First-principles data

With r²SCAN on r²SCAN+rVV10 geometries, we obtain for wurtzite GaN with Si replacing Ga at the 180° domain wall on (10-10) (IDB* (zigzag) domain wall, total defect charge q = +1, one per 99 Å² of wall area, no bowing or kinks during wall motion) (remark: not checked against measurements) a domain-wall motion barrier without the defect, for the same wall area of 3.418 eV.
With r²SCAN on r²SCAN+rVV10 geometries, we obtain for La in place of Zr paired with a vacancy of O at the 180° domain wall on (010) in polar orthorhombic (Pca21) ZrO2 (with the tetragonal pattern reversed and the polar layers in register, which is locally Pbca, charge +1, defect at (0, 0, 0) and (-0.25, -0.25, 0.25) of the non-polar parent's cell, 3-fold O site, one defect per 54 Å² of wall, wall moving with oxygen crossing the cation plane) (remark: not checked against measurements) a domain-wall motion barrier without the defect, for the same wall area of 0.688 eV.
Calculations on wurtzite AlN with O replacing N at the 180° domain wall on (11-20) (armchair polarity-inversion boundary, defect charge +1, one per 107 Å² of interface, migration without kinks or bulging) with r²SCAN+rVV10 (remark: not checked against measurements) yield a domain-wall motion barrier without the defect, for the same wall area of 2.042 eV.
Calculations on polar orthorhombic Pca2₁ Hf0.5Zr0.5O2 with Gd on an Hf site paired with a vacant O site at the 180° domain wall on (010) (tetragonal pattern maintained, in-register polar layers, cation planes alternating along the c axis, defect charge +1, sites (0, 0, 0) and (0.25, -0.25, 0.25) in nonpolar parent coordinates, O site with CN = 3, DW area per defect 53 Å², DW motion keeping each O in its cation tetrahedron) with PBEsol on r²SCAN+rVV10 geometries (remark: not checked against measurements) yield a domain-wall motion barrier without the defect, for the same wall area of 0.127 eV.
Calculations on polar orthorhombic Pca2₁ Hf0.5Zr0.5O2 with La on an Hf site paired with a vacant O site at the 180° domain wall on (100) (tetragonal pattern maintained, in-register polar layers, cation planes alternating along the c axis, defect charge +1, sites (0, 0, 0) and (0.25, -0.25, 0.25) in nonpolar parent coordinates, O site with CN = 3, DW area per defect 51 Å², DW motion keeping each O in its cation tetrahedron) with r²SCAN+rVV10 (remark: not checked against measurements; depends on the cell's width) yield a domain-wall motion barrier without the defect, for the same wall area of 0.281 eV.
Calculations on wurtzite GaN with Mg replacing Ga at the 180° domain wall on (10-10) (IDB* (zigzag) domain wall, total defect charge q = -1, one per 197 Å² of wall area, no bowing or kinks during wall motion) with LDA on r²SCAN+rVV10 geometries (remark: not checked against measurements) yield a domain-wall motion barrier without the defect, for the same wall area of 6.737 eV.
With r²SCAN+rVV10, we obtain for wurtzite ZnO with La replacing Zn at the 180° domain wall on (21-30) (IDB* with kinks 2.5 u.c. apart, migration step = shift of the existing kinks, q = +1, A_wall = 89 Å² per defect) (remark: not checked against measurements) a domain-wall motion barrier without the defect, for the same wall area of 0.491 eV.
Calculations on wurtzite AlN with a nitrogen vacancy at a 180° domain wall on the (21-30) plane (IDB* with kinks 2.5 u.c. apart, migration step = shift of the existing kinks, q = +1, A_wall = 123 Å² per defect) with LDA on r²SCAN+rVV10 geometries (remark: not checked against measurements) yield a domain-wall motion barrier without the defect, for the same wall area of 1.448 eV.
Calculations on paired Sc_Ga and V_N at the 180° DW on (10-10) in wz-GaN (IDB* zigzag wall, q = +1, defect sites (0.333, 0.667, 0) and (-0.333, 0.333, 0) in the paraelectric reference cell, 99 Å² of wall per defect, wall kept planar as it moves) with PBEsol on r²SCAN+rVV10 geometries (remark: not checked against measurements) yield a domain-wall motion barrier without the defect, for the same wall area of 3.305 eV.
Calculations on wurtzite AlN with Zr replacing Al at the 180° domain wall on (11-20) (armchair polarity-inversion boundary, defect charge +1, one per 107 Å² of interface, migration without kinks or bulging) with r²SCAN on r²SCAN+rVV10 geometries (remark: not checked against measurements) yield a domain-wall motion barrier without the defect, for the same wall area of 2.048 eV.
With HSE06 on r²SCAN+rVV10 geometries, we obtain for wurtzite AlN with Ca replacing Al at the 180° domain wall on (10-10) (IDB* (zigzag) domain wall, total defect charge q = -1, one per 93 Å² of wall area, no bowing or kinks during wall motion) (remark: not checked against measurements) a domain-wall motion barrier without the defect, for the same wall area of 3.071 eV.
With HSE06 on r²SCAN+rVV10 geometries, we obtain for wurtzite AlN with Ge replacing Al at the 180° domain wall on (10-10) (IDB* (zigzag) domain wall, total defect charge q = +1, one per 185 Å² of wall area, no bowing or kinks during wall motion) (remark: not checked against measurements) a domain-wall motion barrier without the defect, for the same wall area of 5.947 eV.
With HSE06 on r²SCAN+rVV10 geometries, we obtain for Zr in place of Nb at the 180° domain wall on (11-20) in R3c LiNbO3 (the Y wall, charge -1, defect at (0.5, 0.5, 0.5) of the non-polar parent's rhombohedral cell, one defect per 82 Å² of wall) (remark: not checked against measurements) a domain-wall motion barrier without the defect, for the same wall area of 0.219 eV.
Calculations on lanthanum substituting for barium at the 180-degree domain wall on (100) in tetragonal BaTiO3 (a and b fixed to the SrTiO3 lattice, q = +1, defect site (0, 0, 0) in the paraelectric reference cell, 65 Å² of wall per defect, wall kept planar as it moves) with LDA on r²SCAN+rVV10 geometries (remark: not checked against measurements; may not be converged with the cell's length) yield a domain-wall motion barrier without the defect, for the same wall area of 0.350 eV.
Calculations on a positively charged hydrogen interstitial bound to N at the 180° domain wall on the (11-20) plane of wurtzite AlN (armchair polarity-inversion boundary, defect charge +1, one per 107 Å² of interface, migration without kinks or bulging) with PBEsol on r²SCAN+rVV10 geometries (remark: not checked against measurements) yield a domain-wall motion barrier without the defect, for the same wall area of 1.873 eV.
With HSE06 on r²SCAN+rVV10 geometries, we obtain for a vacancy of O at the 180° domain wall on (010) in polar orthorhombic (Pca21) HfO2 (with the tetragonal pattern kept and the polar layers in register, charge +1, defect at (0.25, 0.75, 0.25) of the non-polar parent's cell, 3-fold O site, one defect per 53 Å² of wall, wall moving with oxygen staying in its cation tetrahedron) (remark: not checked against measurements) a domain-wall motion barrier without the defect, for the same wall area of 0.254 eV.
Calculations on F in place of O at the head-to-tail 90° domain wall on (101) in tetragonal PbTiO3 (charge +1, defect at (0.5, 0, 0.5) of the non-polar parent's cell, one defect per 89 Å² of wall) with r²SCAN+rVV10 (remark: not checked against measurements; a lower bound) yield a domain-wall motion barrier without the defect, for the same wall area of 0.043 eV.
Calculations on polar orthorhombic Pca2₁ Hf0.5Zr0.5O2 with Al on an Hf site paired with a vacant O site at the 180° domain wall on (100) (tetragonal pattern maintained, in-register polar layers, cation planes alternating along the c axis, defect charge +1, sites (0, 0, 0) and (0.25, -0.25, -0.25) in nonpolar parent coordinates, O site with CN = 3, DW area per defect 51 Å², DW motion keeping each O in its cation tetrahedron) with PBEsol on r²SCAN+rVV10 geometries (remark: not checked against measurements; depends on the cell's width) yield a domain-wall motion barrier without the defect, for the same wall area of 0.294 eV.
Calculations on the Ta_Li point defect in R3c LiNbO3, located at the 180° domain wall with wall plane (11-20) (Y-wall, charge state +4, defect site (0.25, 0.25, 0.25) in rhombohedral coordinates of the non-polar reference structure, 82 Å² wall area per defect) with HSE06 on r²SCAN+rVV10 geometries (remark: not checked against measurements) yield a domain-wall motion barrier without the defect, for the same wall area of 0.219 eV.
Calculations on Nd in place of Li at the 180° domain wall on (11-20) in R3c LiNbO3 (the Y wall, charge +2, defect at (0.25, 0.25, 0.25) of the non-polar parent's rhombohedral cell, one defect per 82 Å² of wall) with HSE06 on r²SCAN+rVV10 geometries (remark: not checked against measurements) yield a domain-wall motion barrier without the defect, for the same wall area of 0.219 eV.
With r²SCAN on r²SCAN+rVV10 geometries, we obtain for Al in place of Zr paired with a vacancy of O at the 180° domain wall on (010) in polar orthorhombic (Pca21) ZrO2 (with the tetragonal pattern reversed and the polar layers in register, which is locally Pbca, charge +1, defect at (0, 0, 0) and (0.25, -0.25, 0.25) of the non-polar parent's cell, 3-fold O site, one defect per 54 Å² of wall, wall moving with oxygen crossing the cation plane) (remark: not checked against measurements) a domain-wall motion barrier without the defect, for the same wall area of 0.688 eV.
With PBEsol on r²SCAN+rVV10 geometries, we obtain for wurtzite AlN with Si replacing Al at the 180° domain wall on (10-10) (IDB*-type zigzag wall, +2% biaxial c-plane strain, defect charge +1, wall area per defect 93 Å², migration under a flat-wall constraint) (remark: not checked against measurements) a domain-wall motion barrier without the defect, for the same wall area of 2.288 eV.
With PBEsol on r²SCAN+rVV10 geometries, we obtain for Si-doped 180° (010) domain wall (Si on the Hf site) in the polar orthorhombic Pca2_1 phase of Hf0.5Zr0.5O2 (with the tetragonal pattern kept and the polar layers in register, cations ordered in planes that alternate along c, at +1% biaxial strain across the polar axis, charge 0, defect at (0, 0, 0) of the non-polar parent's cell, one defect per 53 Å² of wall, wall moving with oxygen staying in its cation tetrahedron) (remark: not checked against measurements) a domain-wall motion barrier without the defect, for the same wall area of 0.179 eV.
With HSE06 on r²SCAN+rVV10 geometries, we obtain for paired Sc_Al and V_N at the 180° DW on (10-10) in wz-AlN (IDB* zigzag wall, q = +1, defect sites (0.333, 0.667, 0) and (-0.333, 0.333, 0) in the paraelectric reference cell, 185 Å² of wall per defect, wall kept planar as it moves) (remark: not checked against measurements) a domain-wall motion barrier without the defect, for the same wall area of 5.947 eV.
With LDA on r²SCAN+rVV10 geometries, we obtain for wurtzite ZnO with Ga replacing Zn at the 180° domain wall on (10-10) (IDB* (zigzag) domain wall, total defect charge q = +1, one per 101 Å² of wall area, no bowing or kinks during wall motion) (remark: not checked against measurements) a domain-wall motion barrier without the defect, for the same wall area of 1.590 eV.
Calculations on Ta in place of Al at the 180° domain wall on (10-10) in wurtzite AlN (the zigzag inversion boundary IDB*, charge +2, one defect per 185 Å² of wall, wall moving held flat) with PBEsol on r²SCAN+rVV10 geometries (remark: not checked against measurements) yield a domain-wall motion barrier without the defect, for the same wall area of 5.594 eV.
With LDA on r²SCAN+rVV10 geometries, we obtain for Y-doped 180° (110) domain wall (Y on the Hf site) in the polar orthorhombic Pca2_1 phase of Hf0.5Zr0.5O2 (with the tetragonal pattern reversed and the polar layers in register, cations ordered in planes that alternate along c, charge -1, defect at (0.5, 0.5, 0) of the non-polar parent's cell, one defect per 74 Å² of wall, wall moving with oxygen crossing the cation plane) (remark: not checked against measurements; depends on the cell's width) a domain-wall motion barrier without the defect, for the same wall area of 0.257 eV.
With r²SCAN on r²SCAN+rVV10 geometries, we obtain for an O–H⁺ bonded proton at the (010)-plane 180° domain wall in Pca2₁ orthorhombic HfO2 (tetragonal mode preserved across the wall, polar layers in registry, charge state +1, defect at (0.25, 0.75, 0.25) in the nonpolar parent cell, 3-fold coordinated O site, one defect per 53 Å² of wall, wall motion with O remaining inside its cation tetrahedron) (remark: not checked against measurements) a domain-wall motion barrier without the defect, for the same wall area of 0.282 eV.
With r²SCAN on r²SCAN+rVV10 geometries, we obtain for F-doped 180° (010) domain wall (F on the O site) in the polar orthorhombic Pca2_1 phase of HfO2 (tetragonal order parameter of opposite sign on the two sides, polar layers in registry, local Pbca stacking, charge q = +1, defect at (0.25, 0.75, 0.25) referred to the nonpolar parent cell, O site (CN 3), 53 Å² of wall per defect, wall moves by O shifting across the cation plane) (remark: not checked against measurements) a domain-wall motion barrier without the defect, for the same wall area of 0.856 eV.
With HSE06 on r²SCAN+rVV10 geometries, we obtain for a proton bound to O at the 180° domain wall on (010) in polar orthorhombic (Pca21) ZrO2 (with the tetragonal pattern kept and the polar layers in register, charge +1, defect at (0.25, 0.75, 0.25) of the non-polar parent's cell, 3-fold O site, one defect per 54 Å² of wall, wall moving with oxygen staying in its cation tetrahedron) (remark: not checked against measurements) a domain-wall motion barrier without the defect, for the same wall area of 0.041 eV.
With LDA on r²SCAN+rVV10 geometries, we obtain for Y in place of Hf paired with a vacancy of O at the head-to-tail 90° domain wall on (011) in polar orthorhombic (Pca21) HfO2 (a twin that exchanges b and c, by the operation (a,c,b), charge +1, defect at (0.5, 0, 0.5) and (0.25, -0.25, 0.75) of the non-polar parent's cell, 3-fold O site, one defect per 74 Å² of wall, wall moving with oxygen staying in its cation tetrahedron) (remark: not checked against measurements) a domain-wall motion barrier without the defect, for the same wall area of 0.088 eV.
With r²SCAN on r²SCAN+rVV10 geometries, we obtain for Zr in place of Hf at the 180° domain wall on (010) in polar orthorhombic (Pca21) Hf0.5Zr0.5O2 (with the tetragonal pattern kept and the polar layers in register, cations ordered in planes that alternate along c, at -2% biaxial strain across the polar axis, charge 0, defect at (0, 0, 0) of the non-polar parent's cell, one defect per 53 Å² of wall, wall moving with oxygen staying in its cation tetrahedron) (remark: not checked against measurements) a domain-wall motion barrier without the defect, for the same wall area of 0.078 eV.